First-principles data

At the r2SCAN+rVV10 level, rhombohedral CrSnV₃Te₈ (R3m, #160) (remark: metallic, and in good metals electrons carry most of the heat) shows a B/G ratio of 1.96, a speed of sound (longitudinal) of 3.47 km s⁻¹, a speed of sound (transverse waves) of 1.91 km s⁻¹, a mean sound velocity vm of 2.13 km s⁻¹, a ΘD of 209 K and a minimum lattice thermal conductivity of 0.44 W m⁻¹ K⁻¹.
According to r2SCAN, hexagonal Sr₂Mg₁₂Sn₇ (P-6, #174) (remark: metallic, and in good metals electrons carry most of the heat) has a B/G ratio of 1.65, a speed of sound (longitudinal) of 4.53 km s⁻¹, a speed of sound (transverse waves) of 2.62 km s⁻¹, a mean sound velocity vm of 2.91 km s⁻¹, a ΘD of 294 K and a minimum lattice thermal conductivity of 0.63 W m⁻¹ K⁻¹.